La2CuSi (space group Amm2) / r²SCAN / silicon 3p occupation number per atom: 3.1 / occupied Si 3p band center relative to the Fermi level: -1.97 eV
tetragonal CoNiSb (space group P4/nmm, no. 129) / r²SCAN / nickel 3d occupation number per atom: 8.9 / occupied Ni 3d band center relative to the Fermi level: -2.03 eV / cobalt 3d occupation number per atom: 7.8 / occupied Co 3d band center relative to the Fermi level: -2.34 eV / antimony 5s occupation number per atom: 1.7 / occupied Sb 5s band center relative to the Fermi level: -10.04 eV
cubic PaFe4P12 (space group Im-3, no. 204) / r²SCAN / protactinium 6d occupation number per atom: 2.9 / occupied Pa 6d band centre relative to the VBM: -6.12 eV / protactinium 5f occupation number per atom: 2.1 / occupied Pa 5f band centre relative to the VBM: -1.67 eV / iron 3d occupation number per atom: 7.1 / occupied Fe 3d band centre relative to the VBM: -2.46 eV
monoclinic K2Cu5(OH)4Cl8·2H2O (space group Pc, no. 7) / r2SCAN+U / potassium 3p occupation number per atom: 6.0 / occupied K 3p band centre relative to the VBM: -11.35 eV / copper 3d occupation number per atom: 9.2 / occupied Cu 3d band centre relative to the VBM: -3.45 eV / oxygen 2p occupation number per atom: 5.1 / occupied O 2p band centre relative to the VBM: -4.12 eV
Ti5IrPt4 (space group P4/mmm) / r²SCAN / titanium 3d occupation number per atom: 2.8 / occupied Ti 3d band center relative to the Fermi level: -2.24 eV / iridium 5d occupation number per atom: 7.9 / occupied Ir 5d band center relative to the Fermi level: -3.46 eV / platinum 5d occupation number per atom: 8.9 / occupied Pt 5d band center relative to the Fermi level: -4.18 eV
monoclinic NH4ReCl6 (space group C2/c, no. 15) / r2SCAN+rVV10 / nitrogen 2p occupation number per atom: 4.2 / occupied N 2p band center relative to the Fermi level: -8.62 eV / hydrogen 1s occupation number per atom: 0.4 / occupied H 1s band center relative to the Fermi level: -8.62 eV / rhenium 5d occupation number per atom: 4.8 / occupied Re 5d band center relative to the Fermi level: -3.85 eV
tetragonal Zr2TiNbN (space group P4/mmm, no. 123) / r²SCAN / zirconium 4d occupation number per atom: 2.9 / occupied Zr 4d band center relative to the Fermi level: -1.82 eV / titanium 3d occupation number per atom: 2.6 / occupied Ti 3d band center relative to the Fermi level: -1.92 eV / niobium 4d occupation number per atom: 4.3 / occupied Nb 4d band center relative to the Fermi level: -1.25 eV
rhombohedral As8Se3 (space group R-3m, no. 166) / r2SCAN+rVV10 / arsenic 4s occupation number per atom: 1.8 / occupied As 4s band center relative to the Fermi level: -11.27 eV / arsenic 4p occupation number per atom: 3.1 / occupied As 4p band center relative to the Fermi level: -4.52 eV / selenium 4p occupation number per atom: 4.3 / occupied Se 4p band center relative to the Fermi level: -3.92 eV
monoclinic Ag2SnF8 (space group C2/m, no. 12) / r²SCAN / fluorine 2p occupation number per atom: 5.6 / occupied F 2p band centre relative to the VBM: -3.19 eV
trigonal RbPbLaCl6 (space group P-31c, no. 163) / r2SCAN+rVV10 / rubidium 4p occupation number per atom: 6.0 / occupied Rb 4p band centre relative to the VBM: -8.59 eV / lead 6s occupation number per atom: 2.0 / occupied Pb 6s band centre relative to the VBM: -5.40 eV / lead 6p occupation number per atom: 1.2 / lanthanum 5d occupation number per atom: 1.5
monoclinic BaPtP2 (space group P2/m, no. 10) / r²SCAN / barium 5p occupation number per atom: 6.0 / occupied Ba 5p band center relative to the Fermi level: -14.01 eV / platinum 5d occupation number per atom: 8.9 / occupied Pt 5d band center relative to the Fermi level: -4.13 eV / phosphorus 3p occupation number per atom: 3.9 / occupied P 3p band center relative to the Fermi level: -4.04 eV
monoclinic Sc3Ni2Ge4 (space group C2/m, no. 12) / r²SCAN / germanium 4p occupation number per atom: 3.1 / occupied Ge 4p band center relative to the Fermi level: -3.39 eV
triclinic C11H14BrNO3S (space group P-1, no. 2) / r2SCAN+rVV10 / carbon 2p occupation number per atom: 2.9 / occupied C 2p band centre relative to the VBM: -4.26 eV / hydrogen 1s occupation number per atom: 0.7 / occupied H 1s band centre relative to the VBM: -5.24 eV / oxygen 2p occupation number per atom: 4.7 / occupied O 2p band centre relative to the VBM: -3.19 eV
Sc4Ag3Al (space group R-3m) / r²SCAN / scandium 3d occupation number per atom: 1.8 / occupied Sc 3d band center relative to the Fermi level: -1.74 eV / silver 4d occupation number per atom: 9.7 / occupied Ag 4d band center relative to the Fermi level: -5.37 eV / aluminum 3p occupation number per atom: 2.9 / occupied Al 3p band center relative to the Fermi level: -2.16 eV
monoclinic UO(P2O7) (space group C2/m, no. 12) / r2SCAN+rVV10 / uranium 6d occupation number per atom: 1.6 / occupied U 6d band centre relative to the VBM: -4.29 eV / uranium 5f occupation number per atom: 2.4 / occupied U 5f band centre relative to the VBM: -2.66 eV / phosphorus 3p occupation number per atom: 1.1 / occupied P 3p band centre relative to the VBM: -5.61 eV
monoclinic InRuF6 (space group C2/m, no. 12) / r2SCAN+rVV10 / fluorine 2p occupation number per atom: 5.5 / occupied F 2p band centre relative to the VBM: -5.37 eV
orthorhombic Cu4ZnSi (space group Cmcm, no. 63) / r²SCAN / copper 3d occupation number per atom: 9.7 / occupied Cu 3d band center relative to the Fermi level: -3.54 eV / zinc 3d occupation number per atom: 10 / occupied Zn 3d band center relative to the Fermi level: -7.34 eV / silicon 3p occupation number per atom: 3.4 / occupied Si 3p band center relative to the Fermi level: -4.28 eV
cubic Ca12Ag6Al (space group Im-3, no. 204) / r²SCAN / silver 4d occupation number per atom: 9.9 / occupied Ag 4d band center relative to the Fermi level: -5.12 eV / aluminum 3p occupation number per atom: 3.7 / occupied Al 3p band center relative to the Fermi level: -1.00 eV
triclinic Tl2HgUI6 (space group P1, no. 1) / r2SCAN+U / thallium 6s occupation number per atom: 2.0 / occupied Tl 6s band centre relative to the VBM: -3.88 eV / thallium 6p occupation number per atom: 0.9 / mercury 5d occupation number per atom: 10 / occupied Hg 5d band centre relative to the VBM: -4.52 eV / uranium 6d occupation number per atom: 2.4
monoclinic Ni2ScTe3 (space group P21/m, no. 11) / r2SCAN+rVV10 / tellurium 5p occupation number per atom: 4.4 / occupied Te 5p band center relative to the Fermi level: -3.09 eV
hexagonal Ta3SeI7 (space group P63mc, no. 186) / r2SCAN+rVV10 / tantalum 5d occupation number per atom: 4.0 / occupied Ta 5d band centre relative to the VBM: -2.25 eV / selenium 4p occupation number per atom: 4.3 / occupied Se 4p band centre relative to the VBM: -3.14 eV / iodine 5p occupation number per atom: 5.1 / occupied I 5p band centre relative to the VBM: -3.13 eV
orthorhombic YPdGa2 (space group Cmcm, no. 63) / r²SCAN / gallium 4p occupation number per atom: 2.2 / occupied Ga 4p band center relative to the Fermi level: -2.85 eV
tetragonal La2Ni3InSi4 (space group P-4m2, no. 115) / r²SCAN / lanthanum 5d occupation number per atom: 2.4 / occupied La 5d band center relative to the Fermi level: -2.94 eV / lanthanum 4f occupation number per atom: 0.2 / occupied La 4f band center relative to the Fermi level: -1.97 eV / nickel 3d occupation number per atom: 8.9 / occupied Ni 3d band center relative to the Fermi level: -2.14 eV
orthorhombic La11Ir4In9 (space group Cmmm, no. 65) / r²SCAN / lanthanum 5d occupation number per atom: 2.2 / occupied La 5d band center relative to the Fermi level: -2.09 eV / lanthanum 4f occupation number per atom: 0.2 / occupied La 4f band center relative to the Fermi level: -1.49 eV / iridium 5d occupation number per atom: 8.0 / occupied Ir 5d band center relative to the Fermi level: -2.35 eV